Simulation summary

With DFT (PBE), we obtain for the (110) face of KCs [P4/mmm, No. 123] (12.2 Å slab) a work function of 2.2 eV.